Computed values

orthorhombic ordered Hf0.5Ti0.5O2 in Cmmm by PBEsol -> volume 11.3 Å³ per atom
TiAg6Al in Pmm2 by PET-OMat-S (machine-learned potential) -> volume 17.2 Å³ per atom
tetragonal Ir4CoAl5 in P4/mmm, +1.2% biaxial strain in the (001) plane by PBEsol -> density of states within about 0.2 eV of the Fermi level 0.236 states/eV per atom, spin polarisation near the Fermi level 3.04 %, largest spin moment on one atom 0.425 μB, energy relative to the unstrained cell 4.738 meV/atom, mean in-plane stress, positive in tension 4.854 GPa
monoclinic copper(III) fluoride in C2/m, +1.5% shear strain between [010] and [001] by HSE06+D3(BJ) (remark: doubtful: the result may have an error that comes from the set-up or the analysis) -> median energy of the optical transitions 5.819 eV
trigonal YGaN2 in P-3m1 by MN15 -> theoretical smallest direct gap 3.163 eV
tetragonal Ti2Zr2O in P4/mmm, -0.8% biaxial strain in the (110) plane by PBEsol -> reflectance at 589 nm 61.55 %, refractive index at 589 nm 3.225, extinction coefficient at 589 nm 3.962, refractive index at 193 nm 1.079, extinction coefficient at 193 nm 1.856
rhombohedral BaNiS2O8 in R-3 by LDA -> largest spin moment on one atom 1.613 μB
ScPd8 in I4/mmm by r2SCAN -> formation energy -0.43 eV per atom
orthorhombic Cr2RhPt in Cmmm, on the lattice of V2RhPt by rev-vdW-DF2 -> magnetic moment 0.27 μB per atom
MnMoP2 in P63/mmc by HSE06 (remark: doubtful) -> lowest optical phonon at the zone centre (negative if imaginary) 77.27 cm⁻¹
tetragonal LaTeSe2O in P4/nmm, +2.25% biaxial strain in the (001) plane, other dimensions held by r2SCAN (remark: doubtful) -> energy relative to the unstrained cell 13.25 meV/atom
rhombohedral Au2CuGe4 in R-3m by PBEsol -> density of states within about 0.2 eV of the Fermi level 0.394 states/eV per atom
Ba3NiO4 in R-3c, -1% uniaxial strain along [0001] by PBEsol -> volume 17.7 Å³ per atom
tetragonal AgCu2I4 in P-42m, at 1 GPa by GFN1-xTB (tight binding) -> volume 31.8 Å³ per atom
cubic TiCo4Pt in F-43m by vdW-DF-C09 -> density of states within about 0.2 eV of the Fermi level 1.570 states/eV per atom, spin polarisation near the Fermi level -72.26 %, largest spin moment on one atom 1.403 μB
cubic Mo4Cr3WMn4Al4 in P-43m by r2SCAN (remark: doubtful) -> volume 14.5 Å³ per atom
hexagonal PtAl3 in P63/mmc by LDA (remark: doubtful: it includes the strain energy of another functional's geometry) -> formation energy -0.49 eV per atom
tetragonal Ti6ZnSn in P4/mmm by PBEsol+DMFT -> largest lasting moment of a d shell in the paramagnet 0.289 μB, largest instantaneous moment of a d shell 1.712 μB, mass enhancement of the quasiparticles 1.299
tetragonal ZnAt2 in I-42d by r²SCAN+rVV10 -> hole mass (harmonic mean over directions) 0.556 m_e
triclinic C3H5N9 in P-1 by HSE06+BSE -> binding energy of the lowest direct exciton 1.600 eV, energy of the lowest bright exciton 3.638 eV, refractive index at 589 nm with excitons 1.775
orthorhombic ordered Cd0.75Mg0.25S0.5Se0.5 in Cmmm, +1% uniaxial strain along [010], other dimensions held by LDA -> energy relative to the unstrained cell 0.719 meV/atom, uniaxial stress, positive in tension 1.385 GPa
rhombohedral FeMn3Ni3 in R3m, +1.6% uniaxial strain along [0001], other dimensions held by r2SCAN -> mean distance to the nearest neighbour 2.405 Å, shortest distance from Fe to its first shell of neighbours 2.364 Å, longest distance from Fe to its first shell of neighbours 2.526 Å
rhombohedral CaYSe2 in R-3m by HSE06 -> density of states within about 0.2 eV of the Fermi level 0.309 states/eV per atom, mean Fermi velocity 7.191 10⁵ m/s
ordered GeSe0.5Te0.5, two-dimensional structure, +3% uniaxial strain along a shortest lattice vector by HSE06 (remark: doubtful) -> ionization energy 4.50 eV
orthorhombic SrTaNO2 in Ima2, -4.5% biaxial strain in the (001) plane by GW (G₀W₀@PBEsol) -> theoretical smallest direct gap 1.795 eV; vs measured: unstrained SrTaNO2 (perovskite, I4/mcm): optical gap 2.1 eV (powder, from absorption onset wavelength, diffuse reflectance)
orthorhombic ZrV2WN2 in Pmma by PBEsol -> density of states within about 0.4 eV of the Fermi level 0.510 states/eV per atom, energy relative to the P4mm order -45.48 meV/atom
Cu4AlGa3Te8 in P1 by PBEsol -> volume 26.2 Å³ per atom
CdHg3S3Se in Amm2 by PBEsol -> formation energy -0.28 eV per atom
orthorhombic zirconium trisulfide in Cmcm, at 3 GPa by TPSS -> electron effective mass 0.74 electron masses
trigonal TlCdCrI6 in P312 by SevenNet-0 (machine-learned potential) -> formation energy -0.67 eV per atom
triclinic WOBr2I2 in P-1 by rev-vdW-DF2 -> density of states within about 0.4 eV of the Fermi level 0.281 states/eV per atom
tetragonal Np2Ni2In in P4/mbm, +3.6% uniaxial strain along [110], other dimensions held by PBEsol (remark: not the ground state) -> density of states within about 0.2 eV of the Fermi level 3.265 states/eV per atom, spin polarisation near the Fermi level 79.36 %, largest spin moment on one atom 3.259 μB, uniaxial stress, positive in tension 4.428 GPa